Relaxed structures from a DFT study of the reaction Si* + 2 Al(C2H5)3(g) → [2 Al in Si's place, with 2 C2H5 adsorbed]* + Si(C2H5)4(g) at a top Si atom (originally bonded to 4 O) on amorphous SiO2 with 1.4 free OH per nm²

They can include metastable forms and reference structures, such as a clean host or a free molecule. Learned potentials proposed many of the starting structures, and made any amorphous part.

A slab (2 Al, 4 C, 18 H, 58 O and 28 Si atoms), relaxed in r2SCAN+rVV10 with the first 34 atoms held:
110
Lattice="12.0481 0 0 -0.1842 12.0409 0 0 0 30" pbc="T T F"
H 6.495 8.504 6
H 1.397 2.37 6.221
H 5.891 4.253 6.189
H 11.44 11.547 6.235
O 0.269 11.591 6.618
O 0.771 2.226 6.933
O 8.161 3.645 7.092
H 10.633 4.226 7.212
Si 6.606 3.958 7.436
Si 6.571 8.685 7.449
Si 0.771 0.764 7.654
O 7.192 10.182 7.744
H 2.94 4.14 7.884
Si 9.444 3.98 8.027
O 5.941 2.668 8.148
O 7.549 7.546 8.092
O 5.076 8.57 8.086
O 2.237 0.405 8.21
O 6.488 5.182 8.481
O 9.145 0.083 8.704
O 11.695 0.874 8.784
O 9.067 5.368 8.81
O 3.884 10.753 8.875
O 9.703 2.679 8.951
Si 7.654 6.183 8.968
Si 7.948 10.878 9.001
Si 3.326 0.06 9.346
Si 10.2 1.178 9.301
Si 4.285 9.267 9.312
O 8.806 9.659 9.647
O 2.968 8.441 9.835
O 6.863 11.426 10.101
O 5.329 9.28 10.562
O 2.308 11.819 10.685
Si 2.981 4.296 9.357
O 3.068 5.888 9.526
Si 5.34 2.504 9.632
O 4.482 1.142 9.651
O 4.339 3.699 10.005
O 1.749 3.645 10.209
O 7.366 6.414 10.544
O 6.596 2.622 10.639
Si 2.853 7.042 10.608
O 10.466 1.083 10.871
O 1.397 6.811 11.277
Si 9.105 9.51 11.281
O 9.158 3.243 11.546
O 4.091 7.123 11.668
Si 7.074 11.616 11.682
Si 7.728 2.508 11.761
Si 1.36 3.343 11.768
O 8.993 7.978 11.79
O 10.523 10.134 11.754
O 8.123 0.929 11.873
Si 10.455 2.309 11.921
O 11.8 3.182 11.867
Si 5.042 8.421 11.948
Si 7.714 6.99 12.012
O 7.951 10.327 12.084
Si 2.03 0.298 12.161
O 2.059 1.937 12.231
O 6.438 7.869 12.544
O 0.336 11.855 12.52
O 5.794 11.912 12.641
O 1.775 4.649 12.679
Si 1.172 6.191 12.77
O 4.312 9.397 12.999
Si 11.325 10.738 13.039
O 7.982 5.852 13.125
O 7.186 2.957 13.184
O 2.862 11.677 13.244
O 10.233 1.604 13.339
O 11.739 6.136 13.367
O 1.945 7.347 13.671
O 0.159 9.512 13.652
Si 3.64 10.469 14.003
O 10.245 11.343 14.149
Si 9.322 0.545 14.217
Si 6.267 0.068 14.274
O 7.698 11.716 14.318
Si 1.264 8.618 14.441
Si 7.463 2.643 14.755
Si 8.065 5.671 14.769
H 6.552 7.301 14.873
O 2.504 9.62 14.86
O 4.878 11.155 14.869
O 6.213 1.553 14.985
Al 11.224 6.398 14.991
O 8.785 1.774 15.216
H 3.16 5.531 15.189
O 9.565 6.047 15.217
O 7.644 4.155 15.315
O 6.977 6.663 15.451
O 0.322 7.847 15.582
C 3.44 5.481 16.244
H 4.53 5.408 16.282
O 0.042 5.525 16.307
H 3.036 4.543 16.635
H 3.392 7.608 16.64
H 11.694 4.78 16.761
C 2.92 6.696 17.03
Al 0.978 6.944 17.107
H 10.493 8.741 17.657
H 10.001 7.079 17.927
H 3.28 6.636 18.066
C 10.555 7.914 18.368
C -0.032 7.543 18.67
H 0.477 8.397 19.134
H 10.004 8.218 19.262
H -0.004 6.761 19.441

A slab (2 Al, 4 C, 18 H, 58 O and 28 Si atoms), relaxed in r2SCAN+rVV10 with the first 34 atoms held:
110
Lattice="12.0481 0 0 -0.1842 12.0409 0 0 0 30" pbc="T T F"
H 6.495 8.504 6
H 1.397 2.37 6.221
H 5.891 4.253 6.189
H 11.44 11.547 6.235
O 0.269 11.591 6.618
O 0.771 2.226 6.933
O 8.161 3.645 7.092
H 10.633 4.226 7.212
Si 6.606 3.958 7.436
Si 6.571 8.685 7.449
Si 0.771 0.764 7.654
O 7.192 10.182 7.744
H 2.94 4.14 7.884
Si 9.444 3.98 8.027
O 5.941 2.668 8.148
O 7.549 7.546 8.092
O 5.076 8.57 8.086
O 2.237 0.405 8.21
O 6.488 5.182 8.481
O 9.145 0.083 8.704
O 11.695 0.874 8.784
O 9.067 5.368 8.81
O 3.884 10.753 8.875
O 9.703 2.679 8.951
Si 7.654 6.183 8.968
Si 7.948 10.878 9.001
Si 3.326 0.06 9.346
Si 10.2 1.178 9.301
Si 4.285 9.267 9.312
O 8.806 9.659 9.647
O 2.968 8.441 9.835
O 6.863 11.426 10.101
O 5.329 9.28 10.562
O 2.308 11.819 10.685
Si 2.981 4.296 9.356
O 3.071 5.888 9.524
Si 5.34 2.503 9.632
O 4.482 1.141 9.651
O 4.338 3.698 10.006
O 1.748 3.645 10.207
O 7.367 6.413 10.544
O 6.596 2.623 10.639
Si 2.853 7.041 10.606
O 10.466 1.082 10.872
O 1.396 6.809 11.27
Si 9.105 9.511 11.281
O 9.157 3.244 11.545
O 4.09 7.123 11.668
Si 7.073 11.616 11.682
Si 7.728 2.508 11.76
Si 1.36 3.343 11.767
O 8.993 7.979 11.79
O 10.523 10.135 11.755
O 8.122 0.929 11.874
Si 10.454 2.31 11.921
O 11.799 3.182 11.866
Si 5.042 8.42 11.948
Si 7.715 6.991 12.013
O 7.951 10.328 12.084
Si 2.029 0.298 12.161
O 2.058 1.936 12.229
O 6.438 7.869 12.543
O 0.335 11.854 12.52
O 5.792 11.912 12.641
O 1.773 4.65 12.676
Si 1.169 6.192 12.763
O 4.312 9.397 12.999
Si 11.323 10.739 13.041
O 7.986 5.854 13.127
O 7.187 2.959 13.184
O 2.86 11.675 13.244
O 10.231 1.606 13.339
O 11.734 6.135 13.355
O 1.939 7.349 13.662
O 0.153 9.514 13.659
Si 3.638 10.468 14.003
O 10.243 11.345 14.149
Si 9.32 0.546 14.217
Si 6.265 0.069 14.274
O 7.696 11.718 14.318
Si 1.26 8.616 14.441
Si 7.462 2.645 14.755
Si 8.066 5.674 14.772
H 6.55 7.301 14.873
O 2.502 9.616 14.86
O 4.876 11.155 14.868
O 6.212 1.555 14.984
Al 11.227 6.387 14.983
H 3.179 5.545 15.104
O 8.783 1.776 15.217
O 9.566 6.051 15.223
O 7.644 4.157 15.316
O 6.978 6.666 15.452
O 0.323 7.836 15.581
H 4.534 5.365 16.208
C 3.445 5.458 16.159
O 0.051 5.498 16.283
H 3.02 4.516 16.516
H 3.41 7.576 16.604
H 11.665 4.796 16.772
C 2.935 6.658 16.975
Al 0.994 6.907 17.087
H 3.302 6.572 18.007
H 10.33 6.101 18.532
H 11.505 8.328 18.55
C 0.032 7.41 18.719
C 11.134 6.315 19.242
H 11.662 5.373 19.427
H 0.754 7.667 19.503
H 10.653 6.59 20.185

A slab (2 Al, 4 C, 18 H, 58 O and 28 Si atoms), relaxed in r2SCAN+rVV10 with the first 34 atoms held:
110
Lattice="12.0481 0 0 -0.1842 12.0409 0 0 0 30" pbc="T T F"
H 6.495 8.504 6
H 1.397 2.37 6.221
H 5.891 4.253 6.189
H 11.44 11.547 6.235
O 0.269 11.591 6.618
O 0.771 2.226 6.933
O 8.161 3.645 7.092
H 10.633 4.226 7.212
Si 6.606 3.958 7.436
Si 6.571 8.685 7.449
Si 0.771 0.764 7.654
O 7.192 10.182 7.744
H 2.94 4.14 7.884
Si 9.444 3.98 8.027
O 5.941 2.668 8.148
O 7.549 7.546 8.092
O 5.076 8.57 8.086
O 2.237 0.405 8.21
O 6.488 5.182 8.481
O 9.145 0.083 8.704
O 11.695 0.874 8.784
O 9.067 5.368 8.81
O 3.884 10.753 8.875
O 9.703 2.679 8.951
Si 7.654 6.183 8.968
Si 7.948 10.878 9.001
Si 3.326 0.06 9.346
Si 10.2 1.178 9.301
Si 4.285 9.267 9.312
O 8.806 9.659 9.647
O 2.968 8.441 9.835
O 6.863 11.426 10.101
O 5.329 9.28 10.562
O 2.308 11.819 10.685
Si 2.982 4.296 9.357
O 3.071 5.888 9.525
Si 5.34 2.503 9.632
O 4.482 1.142 9.651
O 4.339 3.699 10.006
O 1.749 3.645 10.208
O 7.367 6.413 10.544
O 6.597 2.619 10.638
Si 2.854 7.042 10.607
O 10.464 1.081 10.871
O 1.398 6.81 11.273
Si 9.106 9.509 11.28
O 9.157 3.241 11.547
O 4.093 7.123 11.667
Si 7.073 11.615 11.682
Si 7.727 2.507 11.762
Si 1.359 3.343 11.767
O 8.994 7.978 11.789
O 10.525 10.133 11.752
O 8.121 0.928 11.88
Si 10.454 2.308 11.921
O 11.798 3.18 11.863
Si 5.043 8.42 11.949
Si 7.715 6.99 12.012
O 7.953 10.327 12.084
Si 2.03 0.297 12.161
O 2.057 1.936 12.23
O 6.441 7.872 12.542
O 0.336 11.852 12.52
O 5.792 11.909 12.641
O 1.77 4.648 12.678
Si 1.168 6.192 12.766
O 4.312 9.396 12.999
Si 11.324 10.736 13.039
O 7.987 5.855 13.127
O 7.183 2.961 13.183
O 2.862 11.677 13.243
O 10.235 1.603 13.339
O 11.731 6.141 13.355
O 1.94 7.344 13.668
O 0.154 9.51 13.656
Si 3.638 10.467 14.002
O 10.241 11.341 14.146
Si 9.319 0.543 14.214
Si 6.265 0.067 14.274
O 7.695 11.714 14.32
Si 1.261 8.615 14.441
Si 7.461 2.644 14.754
Si 8.063 5.672 14.772
H 6.594 7.34 14.898
O 2.501 9.618 14.858
O 4.876 11.153 14.869
O 6.212 1.553 14.983
Al 11.223 6.392 14.983
O 8.782 1.774 15.212
H 3.055 5.295 15.162
O 9.561 6.06 15.221
O 7.648 4.154 15.316
O 6.956 6.644 15.451
O 0.322 7.839 15.584
H 4.511 5.273 16.147
C 3.421 5.348 16.19
O 0.063 5.499 16.268
H 3.419 7.5 16.393
H 3.052 4.455 16.703
H 11.738 4.739 16.718
C 2.965 6.636 16.895
Al 1.029 6.898 17.062
H 3.391 6.663 17.907
H 11.123 7.603 18.545
C 0.135 7.386 18.729
H 0.555 8.318 19.126
H 11.844 5.346 19.464
C 0.257 6.282 19.794
H 1.301 6.057 20.024
H 11.821 6.551 20.736

A slab (2 Al, 4 C, 18 H, 58 O and 28 Si atoms), relaxed in r2SCAN+rVV10 with the first 34 atoms held:
110
Lattice="12.0481 0 0 -0.1842 12.0409 0 0 0 30" pbc="T T F"
H 6.495 8.504 6
H 1.397 2.37 6.221
H 5.891 4.253 6.189
H 11.44 11.547 6.235
O 0.269 11.591 6.618
O 0.771 2.226 6.933
O 8.161 3.645 7.092
H 10.633 4.226 7.212
Si 6.606 3.958 7.436
Si 6.571 8.685 7.449
Si 0.771 0.764 7.654
O 7.192 10.182 7.744
H 2.94 4.14 7.884
Si 9.444 3.98 8.027
O 5.941 2.668 8.148
O 7.549 7.546 8.092
O 5.076 8.57 8.086
O 2.237 0.405 8.21
O 6.488 5.182 8.481
O 9.145 0.083 8.704
O 11.695 0.874 8.784
O 9.067 5.368 8.81
O 3.884 10.753 8.875
O 9.703 2.679 8.951
Si 7.654 6.183 8.968
Si 7.948 10.878 9.001
Si 3.326 0.06 9.346
Si 10.2 1.178 9.301
Si 4.285 9.267 9.312
O 8.806 9.659 9.647
O 2.968 8.441 9.835
O 6.863 11.426 10.101
O 5.329 9.28 10.562
O 2.308 11.819 10.685
Si 2.939 4.299 9.373
O 4.458 1.161 9.644
Si 5.317 2.517 9.622
O 2.889 5.88 9.636
O 4.328 3.731 9.989
O 1.725 3.599 10.212
O 7.323 6.415 10.534
O 6.577 2.579 10.619
Si 2.835 7.084 10.684
O 10.435 1.075 10.878
Si 9.122 9.455 11.285
O 1.448 7.05 11.516
O 9.095 3.226 11.554
O 4.131 7.101 11.669
Si 7.088 11.572 11.678
Si 7.679 2.472 11.762
O 11.727 3.199 11.823
Si 1.283 3.353 11.765
O 8.966 7.919 11.786
O 10.553 10.035 11.803
O 8.108 0.9 11.922
Si 10.402 2.309 11.926
Si 5.051 8.424 11.933
Si 7.649 6.968 12.02
O 7.99 10.306 12.078
Si 2.025 0.31 12.159
O 1.98 1.951 12.249
O 6.446 7.936 12.543
O 0.358 11.792 12.528
O 5.794 11.81 12.623
O 1.619 4.696 12.67
Si 0.972 6.219 12.826
O 4.236 9.409 12.891
O 7.757 5.791 13.115
O 11.47 6.201 13.133
Si 11.321 10.712 13.079
O 7.069 2.904 13.156
O 2.921 11.764 13.226
O 10.226 1.624 13.358
O 0.159 9.537 13.809
Si 3.679 10.506 13.919
O 1.631 7.148 14.114
O 10.226 11.368 14.131
Si 9.28 0.557 14.192
O 7.701 11.654 14.328
Si 6.089 11.99 14.252
Si 7.253 2.543 14.731
Si 7.817 5.375 14.737
Al 10.58 6.333 14.652
H 8.921 8.255 14.73
Si 1.271 8.784 14.7
H 3.842 5.076 14.816
O 2.597 9.689 14.796
O 4.926 11.023 14.85
O 6.08 1.412 14.941
O 9.376 5.134 14.979
O 8.65 1.784 15.148
H 10.457 8.925 15.088
O 7.075 4.018 15.334
C 9.85 8.048 15.287
H 2.748 3.849 15.438
H 7.208 7.426 15.388
O 6.999 6.507 15.565
C 3.489 4.598 15.733
O 11.912 5.691 15.805
Al 1.397 6.581 15.994
H 4.34 4.067 16.162
H 11.702 4.842 16.203
O 0.904 8.257 16.16
C 2.912 5.632 16.721
C 9.571 8.008 16.801
H 3.694 6.35 16.99
H 9.021 7.115 17.107
H 8.992 8.874 17.138
H 10.513 8.022 17.352
H 2.639 5.138 17.66

A slab (2 Al, 4 C, 18 H, 58 O and 28 Si atoms), relaxed in r2SCAN+rVV10 with the first 34 atoms held:
110
Lattice="12.0481 0 0 -0.1842 12.0409 0 0 0 30" pbc="T T F"
H 6.495 8.504 6
H 1.397 2.37 6.221
H 5.891 4.253 6.189
H 11.44 11.547 6.235
O 0.269 11.591 6.618
O 0.771 2.226 6.933
O 8.161 3.645 7.092
H 10.633 4.226 7.212
Si 6.606 3.958 7.436
Si 6.571 8.685 7.449
Si 0.771 0.764 7.654
O 7.192 10.182 7.744
H 2.94 4.14 7.884
Si 9.444 3.98 8.027
O 5.941 2.668 8.148
O 7.549 7.546 8.092
O 5.076 8.57 8.086
O 2.237 0.405 8.21
O 6.488 5.182 8.481
O 9.145 0.083 8.704
O 11.695 0.874 8.784
O 9.067 5.368 8.81
O 3.884 10.753 8.875
O 9.703 2.679 8.951
Si 7.654 6.183 8.968
Si 7.948 10.878 9.001
Si 3.326 0.06 9.346
Si 10.2 1.178 9.301
Si 4.285 9.267 9.312
O 8.806 9.659 9.647
O 2.968 8.441 9.835
O 6.863 11.426 10.101
O 5.329 9.28 10.562
O 2.308 11.819 10.685
Si 2.926 4.3 9.371
O 4.46 1.162 9.646
Si 5.312 2.524 9.624
O 2.882 5.881 9.635
O 4.312 3.731 9.985
O 1.71 3.603 10.211
O 7.331 6.416 10.534
O 6.552 2.624 10.646
Si 2.834 7.085 10.683
O 10.449 1.081 10.877
Si 9.123 9.46 11.291
O 9.098 3.237 11.54
O 1.443 7.055 11.508
O 4.124 7.104 11.673
Si 7.093 11.582 11.674
Si 7.683 2.482 11.759
O 11.725 3.2 11.848
Si 1.279 3.354 11.767
O 8.971 7.923 11.791
O 10.55 10.043 11.823
O 8.107 0.913 11.865
Si 10.395 2.313 11.923
Si 5.052 8.424 11.934
Si 7.652 6.973 12.02
O 7.99 10.315 12.078
Si 2.029 0.311 12.16
O 1.981 1.953 12.247
O 6.447 7.935 12.532
O 0.368 11.787 12.541
O 5.805 11.831 12.627
O 1.621 4.7 12.668
Si 0.974 6.224 12.82
O 4.243 9.416 12.89
O 7.757 5.783 13.106
O 11.475 6.214 13.136
Si 11.33 10.708 13.097
O 7.132 2.883 13.19
O 2.932 11.773 13.225
O 10.194 1.626 13.353
O 0.164 9.528 13.823
Si 3.691 10.514 13.918
O 1.649 7.149 14.105
Si 9.307 0.554 14.231
O 10.259 11.377 14.169
O 7.721 11.673 14.309
Si 6.104 11.997 14.254
Si 7.845 5.366 14.711
Al 10.608 6.338 14.669
Si 1.288 8.782 14.704
Si 7.301 2.528 14.766
H 3.828 4.968 14.782
O 2.606 9.699 14.796
O 4.936 11.036 14.85
H 8.941 8.217 14.883
O 6.112 1.411 14.971
O 9.402 5.128 14.962
O 8.69 1.765 15.216
H 10.49 8.918 15.207
O 7.12 4.01 15.362
O 7.059 6.588 15.444
C 9.901 8.024 15.38
H 2.742 3.79 15.499
C 3.5 4.542 15.733
O 11.958 5.662 15.794
Al 1.434 6.568 15.969
H 11.778 4.786 16.143
H 4.356 4.014 16.158
O 0.947 8.24 16.166
H 6.802 6.442 16.355
C 2.965 5.629 16.685
H 3.755 6.362 16.889
C 9.658 7.9 16.894
H 9.158 6.965 17.164
H 9.038 8.716 17.279
H 10.604 7.929 17.439
H 2.725 5.188 17.659

A slab (2 Al, 4 C, 18 H, 58 O and 28 Si atoms), relaxed in r2SCAN+rVV10 with the first 34 atoms held:
110
Lattice="12.0481 0 0 -0.1842 12.0409 0 0 0 30" pbc="T T F"
H 6.495 8.504 6
H 1.397 2.37 6.221
H 5.891 4.253 6.189
H 11.44 11.547 6.235
O 0.269 11.591 6.618
O 0.771 2.226 6.933
O 8.161 3.645 7.092
H 10.633 4.226 7.212
Si 6.606 3.958 7.436
Si 6.571 8.685 7.449
Si 0.771 0.764 7.654
O 7.192 10.182 7.744
H 2.94 4.14 7.884
Si 9.444 3.98 8.027
O 5.941 2.668 8.148
O 7.549 7.546 8.092
O 5.076 8.57 8.086
O 2.237 0.405 8.21
O 6.488 5.182 8.481
O 9.145 0.083 8.704
O 11.695 0.874 8.784
O 9.067 5.368 8.81
O 3.884 10.753 8.875
O 9.703 2.679 8.951
Si 7.654 6.183 8.968
Si 7.948 10.878 9.001
Si 3.326 0.06 9.346
Si 10.2 1.178 9.301
Si 4.285 9.267 9.312
O 8.806 9.659 9.647
O 2.968 8.441 9.835
O 6.863 11.426 10.101
O 5.329 9.28 10.562
O 2.308 11.819 10.685
Si 3.038 4.288 9.376
O 4.467 1.139 9.639
Si 5.364 2.46 9.622
O 3.072 5.879 9.569
O 4.418 3.696 10.025
O 1.816 3.623 10.223
O 6.707 2.324 10.515
O 7.288 6.434 10.518
Si 2.837 7.049 10.634
O 10.392 1.091 10.886
O 1.392 6.875 11.324
Si 9.121 9.426 11.265
O 9.076 3.207 11.621
O 11.737 3.261 11.714
O 4.083 7.116 11.685
O 10.587 9.956 11.717
Si 7.069 11.535 11.698
Si 7.669 2.453 11.773
Si 1.306 3.38 11.757
O 8.937 7.906 11.786
Si 10.448 2.342 11.938
Si 5.005 8.433 11.939
Si 7.608 6.981 12.002
O 8.004 10.294 12.075
Si 2.002 0.297 12.154
O 8.148 0.858 12.176
O 1.901 1.927 12.238
O 6.406 7.939 12.55
O 0.379 11.665 12.531
O 5.762 11.797 12.603
O 1.677 4.686 12.681
Si 1.027 6.229 12.788
O 4.206 9.423 12.903
O 6.796 2.981 12.978
Si 11.226 10.7 13.023
O 7.695 5.773 13.056
O 11.549 6.15 13.203
O 2.918 11.798 13.215
O 10.35 1.65 13.364
O 1.727 7.369 13.785
Si 9.11 0.629 13.914
Si 3.617 10.518 13.921
O 10.002 11.363 13.87
O 11.899 9.538 14.046
Si 6.009 12.007 14.259
O 7.595 11.664 14.408
Si 7.043 2.637 14.558
Si 7.917 5.352 14.632
Si 1.283 8.672 14.637
O 5.923 1.474 14.837
O 8.478 1.924 14.784
O 9.427 4.96 14.826
Al 10.912 5.856 14.827
O 2.476 9.743 14.761
H 0.544 3.22 14.913
O 4.853 11.037 14.859
O 6.958 4.124 15.184
O 10.163 7.516 15.33
H 6.76 7.164 15.371
O 7.581 6.692 15.533
H 9.2 7.44 15.493
Al 11.05 8.977 15.789
C 0.19 3.525 15.903
H 1.173 5.462 15.919
H 11.242 3.093 16.023
C 0.163 5.058 16.047
O 0.613 8.348 16.04
H 11.467 0.07 16.075
H 9.239 10.612 16.453
H 0.85 3.047 16.635
C 10.222 10.354 16.862
C 11.084 11.618 17.031
H 11.94 5.319 17.078
H 0.006 11.386 17.475
H 10.786 0.316 17.675
H 10.02 9.922 17.85

A slab (2 Al, 4 C, 18 H, 58 O and 28 Si atoms), relaxed in r2SCAN+rVV10 with the first 34 atoms held:
110
Lattice="12.0481 0 0 -0.1842 12.0409 0 0 0 30" pbc="T T F"
H 6.495 8.504 6
H 1.397 2.37 6.221
H 5.891 4.253 6.189
H 11.44 11.547 6.235
O 0.269 11.591 6.618
O 0.771 2.226 6.933
O 8.161 3.645 7.092
H 10.633 4.226 7.212
Si 6.606 3.958 7.436
Si 6.571 8.685 7.449
Si 0.771 0.764 7.654
O 7.192 10.182 7.744
H 2.94 4.14 7.884
Si 9.444 3.98 8.027
O 5.941 2.668 8.148
O 7.549 7.546 8.092
O 5.076 8.57 8.086
O 2.237 0.405 8.21
O 6.488 5.182 8.481
O 9.145 0.083 8.704
O 11.695 0.874 8.784
O 9.067 5.368 8.81
O 3.884 10.753 8.875
O 9.703 2.679 8.951
Si 7.654 6.183 8.968
Si 7.948 10.878 9.001
Si 3.326 0.06 9.346
Si 10.2 1.178 9.301
Si 4.285 9.267 9.312
O 8.806 9.659 9.647
O 2.968 8.441 9.835
O 6.863 11.426 10.101
O 5.329 9.28 10.562
O 2.308 11.819 10.685
Si 3.038 4.288 9.375
O 4.466 1.14 9.64
Si 5.365 2.461 9.622
O 3.062 5.878 9.575
O 4.42 3.698 10.025
O 1.817 3.612 10.215
O 6.709 2.323 10.512
O 7.289 6.435 10.517
Si 2.832 7.051 10.638
O 10.395 1.095 10.886
O 1.388 6.876 11.337
Si 9.121 9.428 11.265
O 9.079 3.21 11.62
O 11.743 3.267 11.716
O 4.079 7.118 11.687
O 10.588 9.958 11.715
Si 7.071 11.537 11.698
Si 7.671 2.456 11.771
Si 1.313 3.379 11.751
O 8.939 7.907 11.786
Si 10.453 2.348 11.938
Si 5.005 8.434 11.94
Si 7.609 6.981 12.001
O 8.005 10.296 12.075
Si 2.004 0.298 12.153
O 8.152 0.86 12.176
O 1.905 1.928 12.237
O 6.406 7.938 12.549
O 0.381 11.668 12.53
O 5.764 11.801 12.603
O 1.703 4.683 12.668
Si 1.052 6.224 12.808
O 4.208 9.425 12.907
O 6.794 2.984 12.973
Si 11.226 10.705 13.019
O 7.699 5.774 13.054
O 2.921 11.801 13.213
O 11.594 6.114 13.28
O 10.355 1.658 13.365
O 1.748 7.385 13.783
Si 9.11 0.636 13.91
Si 3.62 10.522 13.922
O 10.003 11.37 13.865
O 11.899 9.544 14.043
Si 6.011 12.012 14.258
O 7.597 11.67 14.408
Si 7.041 2.644 14.554
Si 7.915 5.359 14.634
Si 1.285 8.682 14.635
O 5.923 1.48 14.835
O 8.477 1.931 14.776
O 9.423 4.97 14.839
O 2.476 9.756 14.765
Al 10.919 5.848 14.89
O 4.856 11.042 14.86
O 6.954 4.129 15.179
H 1.948 4.665 15.308
O 10.157 7.523 15.328
H 6.746 7.167 15.364
O 7.569 6.702 15.527
H 9.193 7.453 15.484
Al 11.045 8.981 15.783
O 0.61 8.354 16.035
H 11.457 0.066 16.115
C 1.554 5.107 16.227
H 11.738 4.027 16.306
C 0.023 5.074 16.269
H 1.935 6.128 16.289
H 9.218 10.597 16.421
C 10.192 10.344 16.855
H 1.998 4.549 17.057
C 11.033 11.615 17.061
H 11.732 5.497 17.225
H -0.065 11.391 17.552
H 10.698 0.309 17.68
H 9.964 9.898 17.831

A molecule (8 C, 20 H and 1 Si atoms), relaxed in r2SCAN+rVV10:
29
pbc="F F F"
Si -0.002 0 -0.002
C -0.966 1.401 0.806
C -1.137 1.25 2.321
H -0.461 2.348 0.583
H -1.948 1.472 0.325
H -0.172 1.208 2.829
H -1.697 2.082 2.754
H -1.673 0.331 2.571
C 0.011 0.243 -1.869
C 0.769 1.491 -2.331
H 0.442 -0.649 -2.336
H -1.026 0.287 -2.222
H 1.818 1.453 -2.03
H 0.343 2.4 -1.9
H 0.746 1.605 -3.417
C 1.766 0.003 0.644
C 2.679 -1.029 -0.025
H 2.183 1.009 0.515
H 1.743 -0.167 1.726
H 2.75 -0.86 -1.102
H 2.304 -2.045 0.118
H 3.694 -0.998 0.377
C -0.82 -1.644 0.412
C -2.304 -1.716 0.039
H -0.694 -1.837 1.484
H -0.27 -2.445 -0.095
H -2.883 -0.953 0.564
H -2.742 -2.685 0.288
H -2.454 -1.556 -1.031

A molecule (8 C, 20 H and 1 Si atoms), relaxed in r2SCAN+rVV10:
29
pbc="F F F"
Si -0.295 -0.071 -0.237
C -1.198 -1.718 -0.42
C -1.1 -2.677 0.77
H -0.831 -2.208 -1.33
H -2.252 -1.493 -0.619
H -0.064 -2.93 1.005
H -1.629 -3.613 0.58
H -1.533 -2.235 1.669
C -1.094 1.163 -1.42
C -0.231 2.36 -1.832
H -2.03 1.512 -0.968
H -1.396 0.608 -2.316
H 0.671 2.034 -2.354
H 0.092 2.946 -0.97
H -0.769 3.035 -2.502
C -0.455 0.502 1.55
C 0.073 1.91 1.84
H 0.058 -0.225 2.19
H -1.512 0.439 1.833
H 1.12 2.016 1.544
H 0.009 2.159 2.901
H -0.495 2.666 1.295
C 1.525 -0.242 -0.691
C 2.285 -1.346 0.049
H 2.013 0.725 -0.52
H 1.589 -0.409 -1.773
H 1.885 -2.332 -0.192
H 2.218 -1.224 1.133
H 3.346 -1.353 -0.212
